DFT results

Calculations on cleavage on the (100) plane of ScN in Fm-3m (cut between atomic planes 2.25 Å apart, with Sc and N outermost on both sides) with r²SCAN yield an unrelaxed separation energy at an opening displacement of 0.15 Å of 0.124 J m-2, an unrelaxed separation energy at an opening displacement of 0.3 Å of 0.398 J m-2, an unrelaxed separation energy at an opening displacement of 0.45 Å of 0.722 J m-2, an unrelaxed separation energy at an opening displacement of 0.6 Å of 1.043 J m-2, an unrelaxed separation energy at an opening displacement of 0.8 Å of 1.427 J m-2 and an unrelaxed separation energy at an opening displacement of 1.05 Å of 1.815 J m-2.